| crystal | space group | method | result |
|---|---|---|---|
| CoIrGaAl | P4mm, #99 | r²SCAN | sizes of spin moments (with spin-orbit coupling, Co) 0.71 μB; net spin moment (with spin-orbit coupling) 0.46 μB per formula unit |
| K$_{2}$Cu$_{2}$TeO$_{6}$ | C2/m, #12 | r2SCAN+U | sizes of spin moments (with spin-orbit coupling, Cu) 0.68 μB |